{"formula": "trigonal Pb3C2Ge", "sg": "P3m1, #156", "xc": "DFT (PBEsol)", "ΔE_f [eV/atom]": 1.15}
{"formula": "monoclinic PtPdS4", "sg": "P2/m, #10", "xc": "rev-vdW-DF2", "ΔE_f [eV/atom]": -0.41}
{"formula": "tetragonal CaTiB4C4", "sg": "P4/m, #83", "xc": "MS2", "remark": "doubtful: it includes the strain energy of another functional's geometry", "ΔE_f [eV/atom]": -0.24}
{"formula": "Zr10Al3Sb3", "sg": "P-62m", "xc": "DFT (PBE)", "ΔE_f [eV/atom]": -0.58}
{"formula": "hexagonal WRuN2", "sg": "P6_3/mmc, #194", "xc": "PET-OMat-S (machine-learned potential)", "ΔE_f [eV/atom]": 0.02}
{"formula": "rhombohedral Pb3Cr2O6", "sg": "R-3c, #167", "xc": "PBE+U", "ΔE_f [eV/atom]": -1.75}
{"formula": "cubic MoN", "sg": "F-43m, #216", "xc": "SevenNet-l3i5 (machine-learned potential)", "ΔE_f [eV/atom]": -0.10, "expt.": "MoN (phase not stated): formation enthalpy = -17 kcal/mol, or -0.369 eV/atom"}
{"formula": "CuZnO2", "sg": "P3m1", "xc": "MACE-MPA-0 (machine-learned potential)", "ΔE_f [eV/atom]": -1.04}
{"formula": "FeBi2SnO6", "sg": "Cm", "xc": "DFT (PBE)", "remark": "not the ground state", "ΔE_f [eV/atom]": -1.17}
{"formula": "trigonal NbMoS2Se2", "sg": "P3m1, #156", "xc": "PET-OMAD-S (machine-learned potential)", "remark": "doubtful: it includes the strain energy of another functional's geometry", "ΔE_f [eV/atom]": -0.91}
{"formula": "cubic MnFe2Si", "sg": "Fm-3m, #225", "xc": "LAK", "remark": "doubtful: it includes the strain energy of another functional's geometry", "ΔE_f [eV/atom]": 0.22}
{"formula": "monoclinic ordered Sn0.625Ge0.375O", "sg": "Cm, #8", "xc": "DFT-LDA", "remark": "doubtful: it includes the strain energy of another functional's geometry", "ΔE_f [eV/atom]": -1.31}
{"formula": "Al2NP", "sg": "R3m", "xc": "PET-OMAD-S (machine-learned potential)", "ΔE_f [eV/atom]": -0.70}
{"formula": "rhombohedral ordered Mg0.5Zn0.5Te0.25Se0.75", "sg": "R3m, #160", "xc": "DFT (PBE)", "ΔE_f [eV/atom]": -0.82}
{"formula": "monoclinic In2GaTe2S2", "sg": "Pm, #6", "xc": "r2SCAN meta-GGA", "remark": "doubtful: it includes the strain energy of another functional's geometry", "ΔE_f [eV/atom]": -0.44}
{"formula": "trigonal Cu2PtNi", "sg": "P3m1, #156", "xc": "DFT (PBE)", "ΔE_f [eV/atom]": 0.00}